Q: What does r2SCAN+rVV10 give for a single Al adatom on Pt(111) under 3% of biaxial compression?
A: The energy of the hcp hollow relative to the fcc hollow is -0.009 eV.